We ran rev-vdW-DF2 on Nb(cyclo[CCHCHCHCH])Cp adsorbed on Si-terminated NbSi2(10-12) and found that its shortest bond from adsorbate Nb to surface Si is 2.70 Å, its shortest bond from adsorbate Nb to surface Nb is 2.96 Å, its shortest bond from adsorbate C to surface Si is 1.94 Å, its shortest bond from adsorbate C to surface Nb is 2.44 Å, its longest Nb-C bond length within the adsorbate is 2.44 Å and its longest C-C bond length within the adsorbate is 1.48 Å.